hydroxylated α-Al$_2$O$_3$(0001) (15.3 bridging OH/nm²), Al atom (in C3H8AlO2; bonded to 2 O, and to 3 O of the surface) of the adsorbed product of the step O-AlMe(OiPr)* + H2O → O-Al(OH)(OiPr)* + CH4 (earlier: AlMe2(OiPr) monomer binds at O-H and loses Me as CH4), coverage 0.73 per nm² by r2SCAN ΔSCF on r2SCAN+rVV10 geometries (remark: its lab check passed, but had no case like this; its calibration, in a metal, may not carry over; the product may have lower forms) → Al 2p3/2 XPS binding energy referred to the vacuum level of the surface before adsorption and calibrated to a single measured peak 77.74 eV